Simulation summary

Crystal; Space group; Functional; Remark; Energy of mixing from Pb2STe and Pb2SSe in the Pmm2 structure [meV/atom]
Pb4S2TeSe; Fmm2; GGA-PBE; doubtful: it includes the strain energy of another functional's geometry; 7.397